Computed values

crystal; symmetry; method; result
W2MoO9; Cmmm; MACE-MPA-0 (machine-learned potential); atomic volume 14.4 Å³ per atom
AuBiNF; P3m1; r2SCAN; harmonic mean of the directional hole effective masses 1.433 m0